First-principles data

crystal  symmetry  case  functional  result  observed
molybdenum aluminum carbide (MoAl$_4$C$_3$)  R$\bar{3}$m  -  DFT-r2SCAN  density 4.05 g/cm³; energy above competing phases 77 meV/atom; cohesive energy 5.51 eV/atom; states at Fermi level 0.15 per eV per atom  -
O2 Sb1 Ti1  Cmc2$_1$  -  r2SCAN+U  density 5.47 g/cm³; energy above competing phases 52 meV/atom; states at Fermi level 0.11 per eV per atom  -
zirconium tin germanide (ZrSnGe$_2$)  Cmcm  -  DFT-r2SCAN  density 7.31 g/cm³; energy above competing phases 146 meV/atom; cohesive energy 4.50 eV/atom; states at Fermi level 0.30 per eV per atom  -
Ni2Cr2Se5  C2/c  -  r2SCAN+rVV10  density 6.31 g/cm³; energy above competing phases 43 meV/atom; cohesive energy 4.00 eV/atom  -
Ca7 La2 O9 Tb1 Y1  Cmmm  -  r2SCAN0  density 4.95 g/cm³; energy above competing phases 59 meV/atom  -
W4Sb2Se11  P3  -  optB86b-vdW  density 7.14 g/cm³; energy above competing phases 63 meV/atom  -
gallium molybdenum oxide (Ga$_2$MoO$_5$)  C2/c  -  DFT-r2SCAN  density 6.45 g/cm³; energy above competing phases 33 meV/atom; cohesive energy 5.25 eV/atom; states at Fermi level 0.07 per eV per atom  -
bismuth iridium vanadium telluride (Bi$_2$IrVTe$_6$)  C2/m  -  r2SCAN+rVV10  density 8.30 g/cm³; energy above competing phases 119 meV/atom; cohesive energy 3.51 eV/atom; states at Fermi level 0.22 per eV per atom  -
magnesium antimonide (MgSb$_5$)  P$\bar{3}$m1  -  r2SCAN+rVV10  density 6.26 g/cm³; energy above competing phases 120 meV/atom; cohesive energy 2.65 eV/atom; states at Fermi level 0.40 per eV per atom  -
ruthenium silicide (Ru$_6$Si)  P2$_1$/m  -  DFT-r2SCAN  density 11.30 g/cm³; energy above competing phases 121 meV/atom; cohesive energy 6.13 eV/atom; states at Fermi level 0.73 per eV per atom  -
iron vanadium oxide (Fe$_3$VO$_7$)  R3m  -  r2SCAN+U  density 4.03 g/cm³; energy above competing phases 27 meV/atom  -
strontium hafnium oxide (Sr$_3$HfO$_5$)  P4/nmm  -  DFT-r2SCAN  density 5.26 g/cm³; energy above competing phases 142 meV/atom; cohesive energy 6.09 eV/atom  -
Cu1 Fe2 S2 Se2 Tl1  P2  -  DFT-r2SCAN  density 5.00 g/cm³; energy above competing phases 48 meV/atom; cohesive energy 3.75 eV/atom  -
titanium germanide (Ti$_3$Ge)  P4$_2$/n  no spin  DFT-r2SCAN  density 5.38 g/cm³; cohesive energy 4.96 eV/atom; states at Fermi level 0.998 per eV per atom  -
Ta5Ge  I-4  -  DFT-r2SCAN  density 15.11 g/cm³; energy above competing phases 157 meV/atom; cohesive energy 7.34 eV/atom; states at Fermi level 0.68 per eV per atom  -
Mn2 O9 P2 V1  I4cm  -  r2SCAN+U+rVV10  density 3.21 g/cm³; energy above competing phases 51 meV/atom  -
Ga1 Hf2 In1 Mn6 Zr2  P$\bar{3}$m1  -  DFT-r2SCAN  density 8.34 g/cm³; cohesive energy 4.31 eV/atom; states at Fermi level 0.782 per eV per atom  -
scandium iron silicide (Sc$_2$Fe$_3$Si$_3$)  Im$\bar{3}$m  -  DFT-r2SCAN  density 4.56 g/cm³; energy above competing phases 215 meV/atom; cohesive energy 4.87 eV/atom; states at Fermi level 0.52 per eV per atom  -
yttrium iron sulfide (Y$_2$FeS$_5$)  Pnnm  -  r2SCAN+rVV10  density 4.22 g/cm³; energy above competing phases 116 meV/atom; cohesive energy 5.24 eV/atom  -
Fe$_2$AlSn intermetallic  P6mm  -  DFT-r2SCAN  density 6.49 g/cm³; energy above competing phases 132 meV/atom; cohesive energy 4.08 eV/atom; states at Fermi level 0.34 per eV per atom  -
aluminum tin fluoride (Al$_3$Sn$_2$F$_{17}$)  C2  -  DFT-r2SCAN  density 3.66 g/cm³; cohesive energy 4.72 eV/atom  -
Cu1 Ge2 Sb2  P$\bar{3}$m1  no spin  r2SCAN+rVV10  density 6.28 g/cm³; cohesive energy 3.53 eV/atom; states at Fermi level 0.173 per eV per atom  -
Mg2 N15 Sc2 Ti5 V6  C2/m  -  DFT-r2SCAN  density 5.18 g/cm³; cohesive energy 6.10 eV/atom; states at Fermi level 0.186 per eV per atom  -
BaIrO3  Pm-3m  -  DFT-r2SCAN  density 9.60 g/cm³; cohesive energy 5.25 eV/atom; states at Fermi level 0.581 per eV per atom  BaIrO3 (9R, C2/m): density 8.84 g/cm³ (crystallographic density)